Calculated properties

compound; theory; remark; atomic adsorption energy with respect to the isolated atom (negative means binding) [eV]
single Mo adatom on a 1-ML pseudomorphic Nb overlayer on W(110); r²SCAN+rVV10; "this method missed its lab check on metal adatoms; the added element's arrangement is assumed"; -3.921